Computed values

Task: estimate the DFT (r2SCAN) result for GaMn3Ti2 [P63/mmc, hexagonal].
Answer: bulk resistivity times mean free path along the axis where the product is largest 29.8 ×10⁻¹⁶ Ω m²

Task: estimate the DFT (r2SCAN) result for Sn5Ca [P6/mmm, hexagonal].
Answer: mean Bader atomic volume of calcium 15.4 Å3 and mean Bader atomic volume of tin 29.6 Å3

Task: estimate the DFT (r2SCAN) result for Sn4Na9 [P63/mmc, hexagonal].
Answer: Drude plasma energy ħΩ_p 2.76 eV, square root of the mean-square Fermi velocity 5.21 ×10⁵ m/s, ρ0 × λ 34.9 ×10⁻¹⁶ Ω m², plasma frequency along the direction where it is lowest 1.41 eV, maximum Drude plasma frequency 3.23 eV and ρ × λ (best axis) 25.8 ×10⁻¹⁶ Ω m²

Q: What does DFT (r2SCAN) give for Zn2RhBa2 [C2/m, monoclinic]?
A: The number of 5p electrons per barium atom in filled states is 6.0, the DOS-weighted average of E − EF over occupied Ba 5p states is -13.95 eV, the number of 4d electrons per rhodium atom in filled states is 9.0, the DOS-weighted average of E − EF over occupied Rh 4d states is -1.78 eV, the number of 3d electrons per zinc atom in filled states is 10 and the DOS-weighted average of E − EF over occupied Zn 3d states is -7.30 eV.

Q: What does DFT (r2SCAN) give for Pt4Pd3Mo [I4/mmm, tetragonal]?
A: The reflectivity for light of wavelength 450 nm is 67 %, the reflectivity for light of wavelength 550 nm is 68 %, the reflectivity for light of wavelength 633 nm is 72 % and the reflectivity for light of wavelength 650 nm is 73 %.

Task: estimate the DFT (r2SCAN) result for Zn5Y4Sr [P4/mmm, tetragonal].
Answer: V/N 23.7 Å^3/atom

Task: estimate the r²SCAN+U result for VGaIn2O6 [R3, rhombohedral].
Answer: band gap pressure coefficient 1.1 meV/GPa, computed hydrostatic deformation potential of the gap (dE_g/dlnV) -0.20 eV, slope of ln(magnetic moment) vs. ln(volume) 0.14 and bulk modulus of elasticity 188 GPa

Task: estimate the DFT (r2SCAN) result for InVNb2 [P4/mmm, tetragonal].
Answer: unscreened Drude plasma frequency ħω_p 3.79 eV, smallest principal Drude plasma energy ħω_p 2.54 eV, energy of the lowest-lying plasmon 17.48 eV, solar energy absorption of an opaque layer 42 %, T_vis of a 10 nm film 15 % and hyperbolic bandwidth 0.00 eV